First-principles data

orthorhombic RuTiSi (space group Pnma, #62), structure optimized with r2SCAN, axes chosen so that c > a > b | LAK | ballistic conductance per area (across the (111) plane) 0.108 ×10¹⁵ S/m²
antiperovskite AuCa₃N, r2SCAN lattice parameters and atomic positions | r²SCAN | ballistic conductance per area (across the (001) plane) 0.308 ×10¹⁵ S/m² | ballistic conductance per area (across the (110) plane) 0.364 ×10¹⁵ S/m² | ballistic conductance per area (across the (111) plane) 0.392 ×10¹⁵ S/m²
orthorhombic In₂Mg₅ (space group Ibam, #72), r2SCAN-optimized geometry with lattice parameters c < a < b | LAK | ballistic conductance per area (across the (001) plane) 0.471 ×10¹⁵ S/m² | ballistic conductance per area (across the (100) plane) 0.475 ×10¹⁵ S/m² | ballistic conductance per area (across the (010) plane) 0.509 ×10¹⁵ S/m² | ballistic conductance per area (across the (110) plane) 0.495 ×10¹⁵ S/m² | ballistic conductance per area (across the (101) plane) 0.491 ×10¹⁵ S/m² | ballistic conductance per area (across the (011) plane) 0.476 ×10¹⁵ S/m²
tetragonal AlBaGeF (space group P4/nmm, #129), r2SCAN lattice parameters and atomic positions | r²SCAN | ballistic conductance per area (across the (001) plane) 0.00342 ×10¹⁵ S/m² | ballistic conductance per area (across the (100) plane) 0.0951 ×10¹⁵ S/m² | ballistic conductance per area (across the (110) plane) 0.0988 ×10¹⁵ S/m² | ballistic conductance per area (across the (101) plane) 0.0875 ×10¹⁵ S/m² | ballistic conductance per area (across the (111) plane) 0.0946 ×10¹⁵ S/m²
TiOsSi (space group Ima2), r2SCAN structure, axes c < a < b | r²SCAN | ballistic conductance per area (across the (111) plane) 0.215 ×10¹⁵ S/m²
hexagonal TlTi₂C (space group P6₃/mmc, #194), r2SCAN lattice parameters and atomic positions | r²SCAN | ballistic conductance per area (across the (0001) plane) 0.157 ×10¹⁵ S/m² | ballistic conductance per area (across the (10-10) plane) 0.445 ×10¹⁵ S/m² | ballistic conductance per area (across the (11-20) plane) 0.425 ×10¹⁵ S/m² | ballistic conductance per area (across the (10-11) plane) 0.439 ×10¹⁵ S/m²
AuBe5-type Cu₅Lu, r2SCAN lattice parameters and atomic positions | PBEsol | ballistic conductance per area (across the (001) plane) 0.501 ×10¹⁵ S/m² | ballistic conductance per area (across the (110) plane) 0.526 ×10¹⁵ S/m² | ballistic conductance per area (across the (111) plane) 0.518 ×10¹⁵ S/m²
orthorhombic SnNi₃ (space group Pmmn, #59), in the setting with a < b | r2SCAN+SOC (remark: not checked against measurements) | ballistic conductance per area (across the (001) plane) 0.749 ×10¹⁵ S/m² | ballistic conductance per area (across the (100) plane) 0.756 ×10¹⁵ S/m² | ballistic conductance per area (across the (010) plane) 0.658 ×10¹⁵ S/m² | ballistic conductance per area (across the (110) plane) 0.750 ×10¹⁵ S/m² | ballistic conductance per area (across the (101) plane) 0.805 ×10¹⁵ S/m² | ballistic conductance per area (across the (011) plane) 0.693 ×10¹⁵ S/m²
beta-Mn-type Al₂Mo₃C, r2SCAN lattice parameters and atomic positions | PBEsol | ballistic conductance per area (across the (001) plane) 0.327 ×10¹⁵ S/m² | ballistic conductance per area (across the (110) plane) 0.314 ×10¹⁵ S/m² | ballistic conductance per area (across the (111) plane) 0.317 ×10¹⁵ S/m²
WC-type ZrTe, r2SCAN lattice parameters and atomic positions | PBEsol (remark: its Fermi surface is small, so slight doping could change this greatly) | ballistic conductance per area (across the (0001) plane) 0.0444 ×10¹⁵ S/m² | ballistic conductance per area (across the (10-10) plane) 0.0419 ×10¹⁵ S/m² | ballistic conductance per area (across the (11-20) plane) 0.0421 ×10¹⁵ S/m² | ballistic conductance per area (across the (10-11) plane) 0.0466 ×10¹⁵ S/m²
HfCo2Si2 (space group I4/mmm), r2SCAN structure | LAK | ballistic conductance per area (across the (001) plane) 0.714 ×10¹⁵ S/m² | ballistic conductance per area (across the (100) plane) 0.486 ×10¹⁵ S/m² | ballistic conductance per area (across the (110) plane) 0.459 ×10¹⁵ S/m² | ballistic conductance per area (across the (101) plane) 0.514 ×10¹⁵ S/m² | ballistic conductance per area (across the (111) plane) 0.490 ×10¹⁵ S/m²
michenerite (PdBiTe), r2SCAN lattice parameters and atomic positions | LAK (remark: without dispersion, so weakly bound layers or chains may lie too far apart) | ballistic conductance per area (across the (001) plane) 0.357 ×10¹⁵ S/m² | ballistic conductance per area (across the (110) plane) 0.332 ×10¹⁵ S/m² | ballistic conductance per area (across the (111) plane) 0.336 ×10¹⁵ S/m²
α-Zr, r2SCAN lattice parameters and atomic positions | r²SCAN | ballistic conductance per area (across the (0001) plane) 0.598 ×10¹⁵ S/m² | ballistic conductance per area (across the (10-10) plane) 0.473 ×10¹⁵ S/m² | ballistic conductance per area (across the (11-20) plane) 0.488 ×10¹⁵ S/m² | ballistic conductance per area (across the (10-11) plane) 0.510 ×10¹⁵ S/m²
orthorhombic TlLi₂ (space group Cmcm, #63), crystal structure from r2SCAN, cell edges a, c, b in order of increasing length | r2SCAN+SOC | ballistic conductance per area (across the (111) plane) 0.464 ×10¹⁵ S/m²
hexagonal SnCdNa₂ (space group P6₃/mmc, #194), r2SCAN lattice parameters and atomic positions | HSE06 (remark: its Fermi surface is small, so slight doping could change this greatly) | ballistic conductance per area (across the (0001) plane) 0.00704 ×10¹⁵ S/m² | ballistic conductance per area (across the (10-10) plane) 0.0189 ×10¹⁵ S/m² | ballistic conductance per area (across the (11-20) plane) 0.0189 ×10¹⁵ S/m² | ballistic conductance per area (across the (10-11) plane) 0.0178 ×10¹⁵ S/m²
YNi2P2 (space group I4/mmm), r2SCAN structure | HSE06 | ballistic conductance per area (across the (001) plane) 0.497 ×10¹⁵ S/m² | ballistic conductance per area (across the (100) plane) 0.439 ×10¹⁵ S/m² | ballistic conductance per area (across the (110) plane) 0.425 ×10¹⁵ S/m² | ballistic conductance per area (across the (101) plane) 0.461 ×10¹⁵ S/m² | ballistic conductance per area (across the (111) plane) 0.441 ×10¹⁵ S/m²